Calculated properties

At the GW (G₀W₀@r2SCAN) level, Pb3Cd2SeTe4 (R-3m, no. 166) shows a calculated electronic band gap of 0.5 eV.
At the HSE06 level, SrSnS2 (P21/m) shows a calculated electronic band gap of 0.9 eV.
At the HSE06 level, Al6GaN3As4 (R3m, no. 160) shows a calculated electronic band gap of 0.0 eV.
According to optB88-vdW, NbB3 (R-3m) has a calculated electronic band gap of 0.0 eV.
According to r2SCAN, Ir7Cu (Fm-3m) (on the lattice of Pt7Cu) has a calculated electronic band gap of 0.0 eV.
According to LAK, rubidium hexachlorohafnate (P-3m1, no. 164) (with the lattice vectors of Rb2TiCl6) has a calculated electronic band gap of 4.7 eV.
According to M08-SO, β-trilithium antimonide has a calculated electronic band gap of 3.4 eV. As measured, it has a band gap of 1.25 eV (β).
According to LDA, tantalum monoboride (Cmcm, no. 63) (+1.5% [001] uniaxial strain) has a calculated electronic band gap of 0.0 eV. Measurements on unstrained TaB (Cmcm) find a band gap of 0 eV (a metal, no gap).
According to PBEsol+SOC, FrCsPb2F6 (Fm-3m, no. 225) has a calculated electronic band gap of 1.8 eV.
At the PBEsol level, 1T-tantalum(IV) selenide (P-3m1, no. 164) (+1% [1-100] uniaxial strain) shows a calculated electronic band gap of 0.0 eV. Experimentally, unstrained TaSe2 (phase not stated) has a band gap of 0 eV (a metal, no gap).
According to N12, Mg2HgZnTe4 (Pmm2, no. 25) (with the lattice vectors of Cd2HgZnTe4) has a calculated electronic band gap of 0.9 eV.
At the LDA level, stannite Cu2CdGeTe4 (+1.6% [001] uniaxial strain) shows a calculated electronic band gap of 0.0 eV.